palmierite-type O$_{8}$P$_{2}$Sr$_{3}$; DFT (r2SCAN); phonon frequency ω of the mode with the highest Raman intensity: 952 1/cm; percentage contribution of the strongest mode to the total integrated Raman intensity: 46; Raman efficiency of the strongest peak: 58 ×10⁻⁹ per cm per sr; sum of the scattering efficiencies of all Raman lines: 130 ×10⁻⁹ per cm per sr; average electronic contribution to the dielectric constant: 2.96
AlGa$_{2}$Sb$_{3}$ (I$\bar{4}$m2); r2SCAN+rVV10 and r2SCAN; phonon frequency ω of the mode with the highest Raman intensity: 218 1/cm; percentage contribution of the strongest mode to the total integrated Raman intensity: 40; Raman efficiency of the strongest peak: 6400 ×10⁻⁹ per cm per sr; sum of the scattering efficiencies of all Raman lines: 16000 ×10⁻⁹ per cm per sr; average electronic contribution to the dielectric constant: 13.15
AsGa$_{3}$S$_{3}$ (Cm); DFT (r2SCAN); phonon frequency ω of the mode with the highest Raman intensity: 201 1/cm; percentage contribution of the strongest mode to the total integrated Raman intensity: 30; Raman efficiency of the strongest peak: 900 ×10⁻⁹ per cm per sr; sum of the scattering efficiencies of all Raman lines: 3100 ×10⁻⁹ per cm per sr; average electronic contribution to the dielectric constant: 6.55
Y2Si2O7 (P21/m); DFT (r2SCAN); phonon frequency ω of the mode with the highest Raman intensity: 915 1/cm; percentage contribution of the strongest mode to the total integrated Raman intensity: 18; Raman efficiency of the strongest peak: 28 ×10⁻⁹ per cm per sr; sum of the scattering efficiencies of all Raman lines: 150 ×10⁻⁹ per cm per sr; average electronic contribution to the dielectric constant: 3.10